surface reaction SiF$_4$_ads → SiF$_3$_ads + F_ads on tetragonal MoSi$_2$(110) terminated by both Mo and Si atoms | rev-vdW-DF2 (remark: this method missed its lab check; DFT didn't follow the whole path) | activation barrier from the adsorbed reactant 0.46 eV | energy of the transition state relative to the gas-phase reactant 0.18 eV